Calculated properties

| Crystal | Symmetry | System | Method | Remark | Result | measured |
|---|---|---|---|---|---|---|
| cubic BaSnO$_{3}$ | Pm-3m | +2.4% biaxial strain in the (110) plane | GW (G0W0@PBE) | - | calculated electronic band gap 0.84 eV | unstrained BaSnO3 (Pm-3m): band gap = 3.0 eV |
| purple gold (AuAl$_{2}$) | - | - | PW91 | - | D(E) averaged from about 0.2 eV below to about 0.2 eV above E$_{F}$ 0.306 states/eV per atom; avg. Fermi velocity v$_{F}$ 10.90 10⁵ m/s | - |
| GeSb2Te4 | I-4m2 | at 1 GPa | PBEsol | - | dilatation ΔV/V -2.011 % | - |
| W$_{3}$MoO$_{8}$ | P-6m2 | - | r2SCAN+rVV10 | without LO-TO splitting | ω$_{max}$(Γ) 750 1/cm | - |